Calculated properties

Crystal  Space group  Functional  Volume per atom [Å3/atom]
cesium tetrathioarsenate  I$\bar{4}$3m, cubic  AM05  38